DFT results

diamond-cubic Ge in Fd-3m, No. 227, (Al_Ge + S_Ge) complex, at the measured lattice, charge 0, spin 1/2, about C3v symmetry, nucleus: Ge with 3 Ge at 2.45 to 2.46 Å and 1 S at 2.51 Å, with the most spin, mean of 3 alike | r2SCAN on HSE06 geometries (remark: the cell is far too small for this state; sensitive to the k-mesh; the isotropic part lacks core polarization) | ⁷³Ge isotropic HF parameter a -50.0 MHz | ⁷³Ge axial hyperfine parameter b (defined by A∥ = a + 2b) -5.79 MHz